a-InGaZnO4, H atom (neighbours Zn at 1.89 Å (which has 3 O), In at 2.12 Å (4 O), In at 2.16 Å (4 O), In at 2.17 Å (5 O); nearest O at 2.60 and 2.63 Å) at an O vacancy holding one H (charge 0; as H on metal; the missing O was bonded to 3 In and 1 Zn; nearest metals Zn at 1.8 Å, In at 1.9 Å, In at 2.3 Å, In at 2.3 Å and Ga at 3.5 Å); LAK on r²SCAN geometries (remark: a learned potential made the glass; it may ionize in a larger cell; this form is never the stable one in HSE06); spin-up minus spin-down s-electron count in the atomic PAW sphere 0.027 electrons